Simulation summary

Within hybrid DFT (HSE06), P on O's site in monoclinic HfO2 [P21/c] (on the O site with 3 Hf neighbours at a mean 2.08 Å, net spin 1 μB at charge 0 and 0 μB at charge -1) (remark: one charge is never the lowest (negative U); such barriers missed their lab check, and real ones can be far lower) is found to have a classical electron capture barrier at charge 0 from the configuration coordinate diagram of 0.57 eV and an activation barrier for capture of an electron at charge 0, Marcus model of 0.59 eV.
The Si vacancy in quartz (silica) [P3<sub>2</sub>21] (net spin moment: 1 μB for charge -1, 0 μB for charge -2, metastable defect configuration for charge -1) was studied in hybrid DFT (HSE06) (remark: one charge is never the lowest (negative U); from an extrapolated curve; such barriers missed their lab check, and real ones can be far lower), where its classical barrier for hole capture at charge state -2 (configuration-coordinate diagram) equals 1.42 eV.
Within hybrid DFT (HSE06), N at an interstitial site in silicon (total magnetic moment 0 μB for q = +1 and 1 μB for q = 0) (remark: such barriers missed their lab check, and real ones can be far lower) is found to have a classical barrier for hole capture at charge state 0 (configuration-coordinate diagram) of 0.46 eV and an E<sub>b</sub> (Marcus), hole capture, q = 0 of 0.25 eV.
Li on Zn's site next to a vacancy of In in InGaZnO4 [P2/m] (with its cations ordered, on the In site with 6 O neighbours at a mean 2.19 Å, net spin 2 μB at charge 0 and 1 μB at charge -1) was studied in HISS (remark: the same atoms are lower as another defect; from an extrapolated curve; such barriers missed their lab check, and real ones can be far lower), where its classical barrier for hole capture at charge state -1 (configuration-coordinate diagram) equals 0.03 eV.
A vacancy of N next to a vacancy of Si in beta-Si3N4 [P63/m] (on the N site with 3 Si neighbours at a mean 1.73 Å, net spin 0 μB at charge -1 and 1 μB at charge -2, in a metastable form at charge -1) was studied in HISS (remark: one charge is never the lowest (negative U); from an extrapolated curve; such barriers missed their lab check, and real ones can be far lower), where its classical barrier for hole capture at charge state -2 (configuration-coordinate diagram) equals 0.45 eV.
A Ti-on-Si substitution adjacent to the C vacancy in 4H-silicon carbide (hexagonal C site plus cubic (k) Si site, M(q = -1) = 1 μ_B, M(q = -2) = 0 μ_B) was studied in hybrid DFT (HSE06) (remark: from an extrapolated curve; such barriers missed their lab check, and real ones can be far lower), where its classical barrier for hole capture at charge state -2 (configuration-coordinate diagram) equals 2.46 eV.
Within hybrid DFT (HSE06), O at an interstitial site in gallium nitride (total magnetic moment 1 μB for q = +1 and 0 μB for q = 0) (remark: the same atoms are lower as another defect; such barriers missed their lab check, and real ones can be far lower) is found to have a classical barrier for hole capture at charge state 0 (configuration-coordinate diagram) of 0.00 eV and an E<sub>b</sub> (Marcus), hole capture, q = 0 of 0.00 eV.